DFT results

When ordered Ta0.5Nb0.5Co3 (P-6m2) is calculated with rSCAN, the calculated VBM–CBM gap is 0.0 eV.